Simulation summary

Task: estimate the r2SCAN+U shifted to the HSE06 gap result for Li2VOF4 (Cc).
Answer: refractive index n for 589 nm light polarised almost normal to the a–b plane 1.52, refractive index at 589 nm for light polarized along b 1.53 and n (λ = 589 nm, E at 4° to a) 1.85

Task: estimate the DFT (r2SCAN) result for Ba3 Ca1 N6 Tc2 (#164).
Answer: electron effective mass for density of states calculations 2.8 mₑ, effective conduction band density of states (300 K) 1.2e+20 cm^-3, ΔE to next CB 0.00 eV, effective mass of holes 2.1 mₑ, hole density-of-states effective mass 3.7 mₑ and N_v at 300 K 1.8e+20 cm^-3

Q: What does DFT (r2SCAN) give for Co1 Pd2 S4 (#74)?
A: The λ_dip (reflectance) is 430 nm and the reflectivity at the bottom of the spectral dip is 44 %.

Q: What does DFT (r2SCAN) give for Ag1 Fr1 Ge1 O3 (#12)?
A: The average net Bader charge per Fr atom is 0.89 e, the average net Bader charge per Ag atom is 0.49 e, the average net Bader charge per Ge atom is 2.35 e and the average net Bader charge per O atom is -1.25 e.

Task: estimate the DFT (r2SCAN) result for SrZnF4 (I41/a).
Answer: ⟨V_Bader⟩(Sr) 15.9 Å3, ⟨V_Bader⟩(Zn) 10.2 Å3 and ⟨V_Bader⟩(F) 15.0 Å3

Q: What does hybrid DFT (HSE06) give for Li1 Pb1 S3 Y1 (#12)?
A: The calculated smallest direct gap is 2.53 eV, the calculated E_g (with SOC) is 2.11 eV and the calculated lowest direct bandgap including spin-orbit interaction is 2.25 eV.

Task: estimate the r2SCAN+U result for Ba2 Co1 F6 (#12).
Answer: maximum integrated spin magnetization within an atomic sphere 2.61 μ_B

Task: estimate the r2SCAN+rVV10 result for Ba2MgBiSb (Cmc21).
Answer: hole effective mass along the a axis 0.44 mₑ, hole effective mass along the b axis 0.70 mₑ and c-axis hole mass m_h,c 1.0 mₑ